Calculated properties

SnAuLi in P63/mmc was studied in PBE, where its formation energy equals -0.4 eV/atom.
MoWTa in Fmm2 (ε_biax = -1.6% in the (001) plane) was studied in PET-OMat-S (machine-learned potential), where its energy relative to the unstrained cell equals 9.761 meV/atom and its mean in-plane stress, positive in tension equals -6.066 GPa.
wurtzite AlN in P63mc (-2% biaxial strain in the (0001) plane) was studied in GW (G0W0@LDA), where its theoretical band gap equals 6.1 eV. When unstrained AlN (2H, P63mc) is measured, the band gap is 6.2 eV (direct).
TiTaN in Cmmm was studied in PBE, where its formation energy equals -1.1 eV/atom.
Within HSEsol, a nanosheet of HfNI (strained -1% along both in-plane axes) is found to have a theoretical band gap of 1.7 eV.
PtSnS2Se2 in P2/m was studied in MACE-MPA-0+D3(BJ) (machine-learned potential), where its formation energy equals -0.5 eV/atom.
tetragonal RuSrO3 in I4/mcm (+3% uniaxial deformation along [001]) was studied in PBE, where its mean transverse strain equals -0.875 %.
Within PET-OMat-S (machine-learned potential), CrMoSi2 in P21 is found to have a volume of 13 Å³/atom.
AlIn2SbAs2 in Imm2 (constrained to the In2GaSbAs2 lattice) was studied in PET-OMat-S (machine-learned potential), where its bulk modulus equals 48 GPa.
A nanosheet of In2PBr was studied in PBE+D3(BJ), where its electron affinity equals 5.3 eV.
A nanosheet of LiSbBr4 was studied in PBEsol, where its ionization potential equals 6.6 eV.
CuZr2Se4 in Fd-3m (ε_biax = +0.5% in the (110) plane) was studied in PBEsol, where its volume equals 23 Å³/atom.